With MACE-MPA-0 (machine-learned potential), we obtain for tetragonal In4P2AsSb (space group P-4m2, no. 115) (under 2 GPa) a lowest optical phonon at the zone centre (negative if imaginary) of 44.39 cm⁻¹.